Computed values

interstitial H in amorphous In-Sn-Zn oxide (In:Sn:Zn = 4:1:1), 150-atom sample no. 5, Fermi level at the conduction band minimum, against ½H2 by HISS (remark: a learned potential made the glass; not checked against measurements) => formation energy of the energetically most favourable site, charge +1 -1.39 eV, formation energy at the most stable site in charge state -1 (hydride only at charge -1) 0.59 eV